Computed values

polar orthorhombic (Pca21) ZrO2 with Sc on 6.25% of the cation sites and compensating vacancies on 1.56% of the O sites ((001) film at +2% biaxial strain, one quasi-random Zr30Sc2O63 cell) was studied in r²SCAN+rVV10, where its Sc effective coordination number equals 6.0, its average bond length of Sc equals 2.147 Å, its Zr effective coordination number equals 6.5, its average bond length of Zr equals 2.153 Å, its O effective coordination number equals 3.3 and its average bond length of O equals 2.153 Å.
Within r²SCAN+rVV10, Hf0.5Zr0.5O2 + 6.25 at.% Sc (cation basis), orthorhombic Pbca, antipolar, with 1.56% of O sites empty to balance the dopant charge (εxx = εyy = -1% referred to the polar phase's (111) plane, this phase's own lowest-energy orientation, one SQS realization, Hf15Zr15Sc2O63) is found to have a Sc effective coordination number of 6.3, an average bond length of Sc of 2.133 Å, a Hf effective coordination number of 6.8, an average bond length of Hf of 2.126 Å, a Zr effective coordination number of 6.7 and an average bond length of Zr of 2.138 Å.